First-principles data

Task: estimate the vdW-DF3-opt2 result for a sheet of Pt3TeSe5 (remark: doubtful).
Answer: E_vac − E_VBM 5.84 eV

Q: What does DFT-HSE06 give for a (110)-oriented surface of dipotassium pentaselenide (K2Se5) [C2/m, no. 12] (d_slab = 12.3 Å)?
A: The E_vac − E_VBM is 3.90 eV.

Q: What does DFT-PBEsol give for a Ba2SrSeO6(110) slab [Fm-3m, no. 225] (d_slab = 8.8 Å)?
A: The E_vac − E_VBM is 4.86 eV.

Q: What does HSE06+D3(BJ) give for an atomically thin sheet of vanadium(IV) telluride (VTe2) [R3m, no. 160] (1L nanosheet) (remark: doubtful: this k-mesh is coarse for a metal)?
A: The E_vac − E_VBM is 5.32 eV.

Q: What does vdW-DF2 give for the (010) surface of Cd3Zn2S3Te2 [Cm] (6.3 Å film)?
A: The E_vac − E_VBM is 5.90 eV.

Q: What does DFT (LDA) give for a KZnP(11-20) slab [P63/mmc, no. 194] (d_slab = 6.1 Å)?
A: The E_vac − E_VBM is 4.19 eV.

Q: What does DFT-PBEsol give for an ordered In0.8Al0.2As0.6Sb0.4(11-20) slab [R3m, no. 160] (d_slab = 6.5 Å)?
A: The E_vac − E_VBM is 4.89 eV.

Task: estimate the DFT-r2SCAN result for the (100) surface of InAl4As3Sb2 [C2] (14.1 Å film) (remark: doubtful: this method may have relaxed the cell to another structure than the given one).
Answer: E_vac − E_VBM 5.03 eV

Q: What does DFT-PBEsol give for a CsBr2(110) slab [I4/mmm, no. 139] (d_slab = 13.8 Å)?
A: The E_vac − E_VBM is 5.62 eV.

Q: What does DFT-r2SCAN give for an ordered Hg0.25Zn0.75S0.25Te0.75(11-20) slab [P3m1, no. 156] (d_slab = 4.2 Å)?
A: The E_vac − E_VBM is 5.82 eV.

Q: What does HSE06+D3(BJ) give for an atomically thin sheet of dialuminum triselenide (Al2Se3) [P3m1, no. 156] (N = 2 layers) (remark: doubtful)?
A: The E_vac − E_VBM is 7.16 eV.

Q: What does DFT-r2SCAN give for a (010) surface slab of strontium tungsten oxide (SrWO4) (roughly 12 angstroms thick, using the ordered phase's crystallographic axes, outermost oxygen atoms replaced by sulfur)?
A: The E_vac − E_VBM is 6.68 eV.

Q: What does N12-SX give for an atomically thin sheet of Mg2SeI2?
A: The E_vac − E_VBM is 6.59 eV.

Q: What does HISS+SOC give for a Mg2ZrO4(010) slab [C2/m, no. 12] (d_slab = 8.3 Å)?
A: The E_vac − E_VBM is 5.87 eV.

Task: estimate the DFT-HSE06 result for a RbCaCO3F(11-20) slab [P-6m2, no. 187] (d_slab = 7.7 Å).
Answer: E_vac − E_VBM 6.62 eV

Q: What does DFT-HSE06 give for the (010) surface of Cs2AgNbS4 [Fddd] (17.6 Å film)?
A: The E_vac − E_VBM is 5.27 eV.

Task: estimate the DFT-r2SCAN result for the (11-20) surface of Hg2ZnSe3 [P3m1] (10.5 Å film).
Answer: E_vac − E_VBM 5.65 eV

Q: What does PBEsol+D3(BJ) give for a (100) surface slab of AgBS2 (roughly 13 angstroms thick, using the ordered phase's crystallographic axes, outermost sulfur atoms replaced by tellurium)?
A: The E_vac − E_VBM is 5.14 eV.

Q: What does HSE03 give for a (100)-oriented surface of iron difluoride (FeF2) [C2/m, no. 12] (d_slab = 7.7 Å) (remark: not the ground state)?
A: The E_vac − E_VBM is 6.96 eV.

Task: estimate the DFT (LDA) result for the (010) surface of NaSnF2Br [P21/m] (8.1 Å film).
Answer: E_vac − E_VBM 5.88 eV

Task: estimate the DFT-r2SCAN result for a Eu2PI(11-20) slab [R-3m, no. 166] (d_slab = 4.3 Å).
Answer: E_vac − E_VBM 2.55 eV

Task: estimate the SOGGA result for an atomically thin sheet of ditin trioxide (Sn2O3) [R-3, no. 148] (1L nanosheet).
Answer: E_vac − E_VBM 5.48 eV

Task: estimate the HSE12s result for a rhombohedral sodium azide(10-10) slab (d_slab = 7.4 Å).
Answer: E_vac − E_VBM 4.87 eV

Q: What does r2SCAN+D3(BJ) give for a β-silyl rubidium(110) slab (d_slab = 14.0 Å)?
A: The E_vac − E_VBM is 4.21 eV.

Q: What does DFT-r2SCAN give for an atomically thin sheet of cobalt(II) hexafluoroantimonate (CoSb2F12) [P-1, no. 2] (1L nanosheet)?
A: The E_vac − E_VBM is 8.35 eV.

Q: What does mBEEF give for an atomically thin sheet of ZrSeTe [P63mc, no. 186] (N = 2 layers)?
A: The E_vac − E_VBM is 5.21 eV.

Task: estimate the WC result for Te substituting for Se (site 1 of 2) in a sheet of ZrSe2I2 (1 in 12) (remark: doubtful).
Answer: E_vac − E_VBM 5.80 eV

Q: What does HSEsol give for the (100) surface of CsAgCl2 [P4/nmm] (9.9 Å film)?
A: The E_vac − E_VBM is 6.30 eV.

Q: What does r2SCAN+rVV10 give for a NiGeO3(0001) slab [R-3, no. 148] (d_slab = 9.1 Å)?
A: The E_vac − E_VBM is 5.42 eV.

Task: estimate the WC result for a 1T-Li2NiO2(0001) slab (d_slab = 9.9 Å).
Answer: E_vac − E_VBM 2.33 eV

Q: What does DFT (LDA) give for an Al2Si2O7(010) slab [C2/m, no. 12] (d_slab = 12.2 Å)?
A: The E_vac − E_VBM is 7.82 eV.

Q: What does DFT-r2SCAN give for the (11-20) surface of Ge4S2SeTe [R3m] (7.8 Å film)?
A: The E_vac − E_VBM is 5.14 eV.